Computed values

Ir in Fm-3m, randomly placed Al atoms on Ir sites, 12.0 per 100 lattice sites by DFT (PBEsol) → density of states at the Fermi level 0.84 states/(eV atom)